Calculations on Fe_Si in zinc-blende SiGe (an ordered alloy, charge 0, spin 2, about C3v symmetry, nucleus: Fe with 4 Ge at 2.42 to 2.47 Å, part of the defect and with the most spin) with PBEsol on HSE06 geometries (remark: transition-metal guests' couplings missed their lab check; not a gapped ground state in this method; the orbital term is left out, and may be large) yield an isotropic component of the ⁵⁷Fe A tensor of -3.47 MHz and an axial component T of the ⁵⁷Fe hyperfine tensor (A∥ = a_iso + 2T) of -1.02 MHz.